Computed values

RbAcS2 in P63/mmc / HSE06 / electronic permittivity 3.95 / lowest optical vibration at Γ 28 cm⁻¹ / highest vibration at Γ, with the longitudinal shift 267 cm⁻¹
Sr₄Ta₂O₉ in No. 150 / HSE06 / electronic permittivity 3.53 / lowest optical vibration at Γ 69 cm⁻¹ / highest vibration at Γ, with the longitudinal shift 838 cm⁻¹
LiGeP in P63mc / r²SCAN / electronic permittivity 10.37
ZrVF₆ in No. 225 / PBE+U / electronic permittivity 2.41 / lowest optical vibration at Γ 33 cm⁻¹ / highest vibration at Γ, with the longitudinal shift 613 cm⁻¹
antimony telluride iodide in No. 156 / r²SCAN / electronic permittivity 12.88
B₈Se₁₂S₃I₆ in No. 11 / r²SCAN / electronic permittivity 5.08
β-manganese(IV) oxide / PBEsol+U / electronic permittivity 11.51 / lowest optical vibration at Γ 98 cm⁻¹ / highest vibration at Γ, with the longitudinal shift 774 cm⁻¹
gallium bromide in No. 23 / r²SCAN / electronic permittivity 3.25